First-principles data

* Ti<sub>4</sub>MnCu in #123: r2SCAN density of states within about 0.2 eV of the Fermi level 1.247 states/eV per atom
* FePd<sub>4</sub>Ni<sub>4</sub> in #139, +3% biaxial strain in the (110) plane: AM05 density of states within about 0.2 eV of the Fermi level 1.143 states/eV per atom, spin polarisation near the Fermi level -71.95 %, largest spin moment on one atom 3.119 μB
* CaScSn<sub>6</sub> in #123: N12 density of states within about 0.2 eV of the Fermi level 0.444 states/eV per atom
* ZrAuGa in #194: HSE06 density of states within about 0.2 eV of the Fermi level 0.584 states/eV per atom, shear modulus (Hill average) 61.12 GPa, Young's modulus (Hill average) 159.3 GPa, elastic constant C11 263.7 GPa, elastic constant C12 90.86 GPa, elastic constant C13 102.6 GPa
* V<sub>3</sub>Ag in #221: AM05 density of states within about 0.2 eV of the Fermi level 1.634 states/eV per atom, mean Fermi velocity 2.423 10⁵ m/s
* PdNiAu<sub>6</sub> in #139, +1% biaxial strain in the (001) plane: r2SCAN density of states within about 0.2 eV of the Fermi level 0.409 states/eV per atom, energy relative to the unstrained cell 0.297 meV/atom, mean in-plane stress, positive in tension 0.351 GPa
* Rh8Au in I4/mmm, -1% biaxial strain in the (001) plane: r2SCAN density of states within about 0.2 eV of the Fermi level 1.522 states/eV per atom, mean in-plane stress, positive in tension -4.144 GPa
* cubic Laves phase CaRh<sub>2</sub>: LDA density of states within about 0.2 eV of the Fermi level 1.075 states/eV per atom
* Cr<sub>4</sub>Mo<sub>3</sub> in #12, +2.25% biaxial strain in the (001) plane: AM05 density of states within about 0.2 eV of the Fermi level 0.807 states/eV per atom
* CaPt<sub>2</sub>AlSn in #129, +1% uniaxial strain along [110]: WC density of states within about 0.2 eV of the Fermi level 0.566 states/eV per atom
* Au4Ga3Sb3 in P3m1: HSE06 density of states within about 0.2 eV of the Fermi level 0.318 states/eV per atom
* Rh<sub>3</sub>IrAl<sub>4</sub> in #123, +1% biaxial strain in the (110) plane: TM density of states within about 0.2 eV of the Fermi level 0.294 states/eV per atom
* TaNbMoS<sub>6</sub> in #8: r2SCAN+D3(BJ) (remark: doubtful) density of states within about 0.2 eV of the Fermi level 0.258 states/eV per atom
* Au<sub>4</sub>In in #74: r2SCAN density of states within about 0.2 eV of the Fermi level 0.298 states/eV per atom
* V<sub>7</sub>Zn in #139: LDA density of states within about 0.2 eV of the Fermi level 1.380 states/eV per atom
* SrCu<sub>2</sub>O<sub>3</sub> in #65, +2.4% shear strain between [001] and [010]: HSE06 density of states within about 0.2 eV of the Fermi level 0.192 states/eV per atom